Within ωB97M-V with measured sublimation enthalpies, the reaction Pt(MeCp)(CH3)3(g) + 3/8 CH3OH(g) → Pt(s) + cyclo[C(CH2)CHCHCHCH](g) + 3/2 C2H2(g) + 3/8 CO(g) + 17/4 H2(g) (remark: this method missed its lab check) is found to have a reaction enthalpy ΔH at T = 298 K of 4.14 eV.

Within r2SCAN+rVV10, sphalerite-type ZnS with Cd occupying 41.7% of the cation sublattice (0 GPa, Zn28Cd20S48 quasirandom supercell, single configuration) is found to have a Bader charge of Zn (average) of 0.97 e, a Bader charge of Cd (average) of 0.93 e and a Bader charge of S (average) of -0.95 e.

Within r2SCAN+rVV10, the etch step (*C)3CH + F(g) → (*C)3C• + HF(g) (F• taking H) on H-terminated diamond(111) with one H per top C atom (A = 0.88 nm² per surface cell) (remark: this method missed its lab check on barriers; no saddle was found; semilocal DFT tends to lower or remove radicals' barriers) is found to have an activation energy referenced to the starting configuration of the path of 0.00 eV and an E_a,overall (largest rise from any state to a later one, incl. desorption) of 0.49 eV.

an intermediate in the gas-phase ligand-exchange reaction VCl4 + Al(N(CH3)2)3 → V(N(CH3)2)Cl3 + Al(N(CH3)2)2Cl (doublet, with both the old and the new bonds, off the path) was studied in ωB97X-D3(BJ), where its S − ΣS(free reactants) at 298 K, 1 bar equals -184.6 J/(mol K), its total Hirshfeld charge of the reactant 1 fragment equals -0.13 e and its sum of atomic spin populations over the first reactant equals 1.03.

Within LAK on r2SCAN geometries, a Ga atom (bonded to 5 O at 1.83 to 2.01 Å) in non-crystalline Ga2O3 (undefected host, quenched structure no. 5) (remark: such values missed their lab check; a learned potential made the glass) is found to have a gallium-71 quadrupolar coupling C_Q of -8.4 MHz.

CH3N(CH2)CH3 adsorbate on D0₂₃-type ZrAl3(110), Al termination was studied in RPBE//rev-vdW-DF2 (remark: the same calculation in rev-vdW-DF2 missed its lab check), where its formation energy relative to CH4(g), NH3(g) and H2(g) equals 2.91 eV.

Within ωB97M-V/C-PCM//B3LYP-D4, Ge–Ge bond cleavage by water in the Ge cluster model Ge(GeH3)(OH)F-GeH3 in the aqueous phase (model with 3 extra explicit waters, reacting associatively in pure water) (remark: this method missed its lab check; ωB97M-V's barriers for Ge and SiGe are far above those from measured etch rates) is found to have a ΔG‡ at 25 °C (maximum rise in G from the reactants or any prior minimum) of 144.5 kJ mol⁻¹ and a log10(k_Eyring/s⁻¹) per bond at 25 °C in pure water of -12.5.

a single Bi adatom on bare CoSi2(111), ending in a Si-Co-Si trilayer was studied in r2SCAN+rVV10, where its distance to the closest Co atom at the transition state for the easiest surface hop equals 2.66 angstrom, its height h at the TS of the most favorable hop, above the top atom of the clean surface equals 1.86 angstrom, its Bader charge at the transition state for the most favourable hop equals 0.30 e and its Hirshfeld spin moment (absolute value) of the diffusing adatom at the top of the lowest hopping barrier equals 0.00 μ_B.

Within PBEsol (partly with r2SCAN force constants) + T-matrix and Boltzmann transport, a Mg-for-Ga substitution (Mg_Ga) in ZnInGaO4 (space group R3m, rhombohedral) (modeled as ordered, q = -1 defects at 1E20/cm³, no phonon scattering by electrons or holes) (remark: the same calculation in r2SCAN missed its lab check on dopants that give free carriers; the real, disordered material conducts heat much less well) is found to have a mean rate of pure mass-difference scattering of phonons by defects at 1.5 THz of 0.23 ns⁻¹.

an additional lanthanum atom in the amorphous Al3O3N matrix (charge +3 e, most stable site in each amorphous cell, cell-averaged) was studied in r2SCAN meta-GGA (remark: a learned potential made the glass), where its QTAIM charge of La equals 2.12 e and its total magnetisation equals 0.0 μ_B.

the Cl-doped Σ17(530)[001] symmetric tilt grain boundary in bcc W (W-site substitution, solute areal density 1.14 nm⁻²) was studied in r2SCAN meta-GGA, where its minimum Cl-W distance equals 2.38 angstrom, its Bader charge q_B of the Cl impurity equals -0.85 e and its segregation-induced normal expansion of the grain boundary, relative to the undecorated boundary equals -0.02 angstrom.

Within rev-vdW-DF2, the band of the Mo-O stretch of O bonded to Mo and two Ru (one mode per cell) at the reacting site after the step MoO2Cl2 → MoO2Cl* + Cl* on Ru(0001) + 1/4 ML O (hcp hollows, 2×2) (A_cell = 1.0 nm²) (remark: the product may have lower forms) is found to have an average bond length for the stretching mode of 1.927 angstrom.

Within PBEsol ΔSCF on r2SCAN+rVV10 geometries, a Cl atom (in Cl3Ti; bonded to Ti; one of 2 alike) of reacted TiCl4 (split into Cl3Ti (on F, O and Zn) and Cl (on Zn)) on fluorinated hexagonal (wurtzite) ZnO(10-10) with a surface F density of 11.9 nm⁻² (coverage = 0.75/nm2) (remark: its lab check passed, but had no case like this; the surface is metastable, as it has a lower form; other products may be lower) is found to have a Cl 2p3/2 binding energy (referenced to the vacuum level of the adsorbate-free surface, calibrated to one measured line) of 205.30 eV.

Within rev-vdW-DF2, a single S-for-Ti substitution in the top atomic plane of the Si/Ti-terminated C54-TiSi2(131) slab (a < b < c setting, S relaxes off-site) (remark: this method missed its lab check on pure metals; metastable, as the impurity lies lower away from the site) is found to have a substitutional formation energy E_f (μ_S from gaseous H2S minus H2, μ_Ti from bulk solid Ti) of 0.36 eV and a solute segregation energy (zero at the corresponding site 4.6 Å deep, negative where this site is more stable) of -2.95 eV.

a 6-atom Zn cluster on Ta(110) (lowest form found, unreacted with the surface) was studied in DFT (PBEsol) (remark: the same calculation in r2SCAN+rVV10 missed its lab check; a much lower form may have been missed), where its energy per atom to break the cluster up completely into isolated adatoms on the surface equals 0.13 eV, its E_(N−1) + E_1 − E_N (adsorbed clusters and isolated adatom) equals 0.20 eV, its formation energy per metal atom (reference: bulk metal) equals -0.34 eV, its per-atom atomization energy of the supported cluster, to free atoms and the bare surface equals 1.93 eV, its E_frag (4 + 2 atoms, fragments adsorbed) equals 0.28 eV and its E_frag (3 + 3 atoms, fragments adsorbed) equals 0.27 eV.

Within r2SCAN+rVV10 on r2SCAN geometries, the recoil ejection of HfCl from the surface of chlorinated monoclinic HfO2(-111), with 2.3 terminal Cl and 6.9 bridging Cl per nm² (kick along the outward normal to the group HfCl as a whole, which has 5 Hf-O and 1 Hf-Cl bonds to the surface and whose Hf lies 2.30 Å below the highest atom, 1.31 nm² cell at 0 K) (remark: not checked against measurements) is found to have an energy required to fully detach neutral HfCl without re-optimisation of either fragment of 19.95 eV.